First-principles data

compound & space group & case & functional & remark & result & lab value \\
\hline
Mg3Cd2ZnTe6 & P-4m2, #115 & - & DSH & - & theoretical widest gap near the Fermi level 2.846 eV; theoretical gap between filled and empty levels 2.846 eV & - \\
Hf2VPt & P4/mmm, #123 & - & GGA-PBEsol & - & volume 17 Å³/atom & - \\
Ni2CuAl4 & R-3m, #166 & (11-20) facet, 6.1 Å slab & rMS-RPBEl & doubtful: it includes the strain energy of another functional's geometry & surface energy 1.6 J/m2 & - \\
Zr6AlTe2 & P31m, #157 & tellurium-site phosphorus, site fraction 1/6 & r²SCAN+SOC & - & substitution energy -1.1 eV & - \\
SnGeSb4Te8 & - & 2D sheet & r²SCAN & - & ionization energy 4.8 eV & - \\
Fe3CoNi & - & (11-20) surface slab, around 7 angstroms thick, outermost iron swapped out for manganese & WC & - & net moment 2.3 μB/atom & - \\
VW4CrN6 & P3m1, #156 & chromium-site nickel, site fraction 1/4 & GGA-PBEsol & doubtful & density of states within about 0.4 eV of the Fermi level 0.478 states/eV per atom; spin polarisation near the Fermi level 5.90 %; net spin moment of the cell 2.078 μB; largest spin moment on one atom 1.588 μB & - \\
MnRe5Cd2Ge4 & Cmmm, #65 & - & PBEsol+DMFT & not the ground state & largest lasting moment of a d shell in the paramagnet 3.118 μB; largest instantaneous moment of a d shell 3.344 μB & - \\
NbCoNiAl & F-43m, #216 & (110) facet, 4.2 Å slab & PBEsol+DMFT & - & largest lasting moment of a d shell in the paramagnet 0.301 μB; largest instantaneous moment of a d shell 1.785 μB; mass enhancement of the quasiparticles 1.314 & - \\
La4AuBr5 & C2/m, #12 & - & r²SCAN & - & lattice constant a 19.08 Å; lattice constant b 4.255 Å; lattice constant c 8.938 Å & - \\
NdBr3 & Cmcm & sheet, 1 layer & rVV10 & doubtful & mean electron mass 3.08 m_e & - \\
Ca4SiGeO8 & Cmmm, #65 & - & SevenNet-l3i5 (machine-learned potential) & - & highest zone-centre vibration of the computed cell 791.0 cm⁻¹; energy of mixing from Ca2SiO4 and Ca2GeO4 in the I4/mmm structure 1.576 meV/atom & - \\
La3CrAlS7 & P63, #173 & neutral native lanthanum interstitial, 24-site supercell & GGA-PBEsol & doubtful: the moment doesn't fit the electron count, so bands are partly filled on this k-mesh & theoretical gap between filled and empty levels 0.000 eV & - \\
Hf5Bi4 & I4/m, #87 & (001) facet, 7.6 Å slab & GGA-PBEsol & - & work function 4.2 eV & - \\
Sr2Rh4CuSb3 & C222, #21 & rhodium-site platinum (site 1 of 3), site fraction 1/12 & r²SCAN & - & density of states within about 0.4 eV of the Fermi level 0.630 states/eV per atom & - \\
orthorhombic LaTaO4 & - & oxygen-site carbon (site 3 of 4), site fraction 1/16 & GGA-PBEsol & - & substitution energy 9.0 eV & - \\
RhSbO4 & P21/c, #14 & antimony-site titanium, dopant: Ti, 25% & DSH & - & theoretical gap between filled and empty levels 1.071 eV; net spin moment of the cell 1 μB; largest spin moment on one atom 0.614 μB & - \\
Ca2NiZn7 & C222, #21 & - & HSE & doubtful & density of states within about 0.4 eV of the Fermi level 0.350 states/eV per atom & - \\
Pd2Au5Ag & Pbam, #55 & - & BEEF-vdW & - & density of states within about 0.4 eV of the Fermi level 0.334 states/eV per atom & - \\
RbMg4Bi3 & P4/mmm, #123 & neutral magnesium vacancy, 32-atom supercell, referenced to the pure elements & HSE & doubtful: it includes the strain energy of another functional's geometry & defect formation energy 2.2 eV & - \\
TiIrO4 & Pmn21, #31 & neutral titanium-on-iridium antisite, 48-atom supercell, referenced to the pure elements & GGA-PBEsol & - & defect formation energy -6.7 eV & - \\
Pt2GeBi & Pbcm, #57 & (010) facet, 10.9 Å slab & v2-sregTM & - & work function 4.4 eV & - \\
TaNb3Co8Al4 & Pm-3m, #221 & - & LAK & - & net moment 0.5 μB/atom & - \\
MgCdS2 & P-4m2, #115 & - & PBEsol+D3(BJ) & - & bulk modulus 63 GPa & - \\
Ti4SiC2Sb & P-6m2, #187 & (11-20) facet, 4.7 Å slab & r²SCAN & - & surface energy 2.0 J/m2 & - \\
Ba2In5Al3 & P-4m2 & neutral Al vacancy (4-fold site), 30-atom cell, from the pure elements & GGA-PBEsol & - & defect formation energy 0.9 eV & - \\
LiOH & Ama2, #40 & - & HSE & - & lattice constant a 5.078 Å; lattice constant b 4.281 Å; lattice constant c 4.261 Å; density 1.717 g/cm³; mean distance to the nearest neighbour 1.303 Å; mean distance from O to its nearest neighbour 0.970 Å & LiOH (P4/nmm): density = 1.5 g/cm³ (298 K) \\
Pb4Sn4Se3Te5 & Cm, #8 & neutral selenium-on-tellurium antisite (site 1 of 4), 32-atom supercell, referenced to the pure elements & LDA & - & defect formation energy -0.2 eV & - \\
CuIn2AsSe2 & I-4m2, #119 & (100) facet, 8.4 Å slab & r²SCAN+D4 & - & surface energy 0.6 J/m2 & - \\
monoclinic AlNbO4 & C2/m & (110) surface, 10.7 Å film & LDA & - & ionization energy 7.4 eV & - \\
LaNiSiN & P4/nmm, #129 & (100) facet, 7.6 Å slab & GGA-PBEsol & - & work function 3.0 eV & - \\
PtPd5 & P-6m2 & Cd substituting for Pd (site 2 of 3), 1 in 45 & GGA-PBEsol & - & density of states within about 0.4 eV of the Fermi level 1.760 states/eV per atom & - \\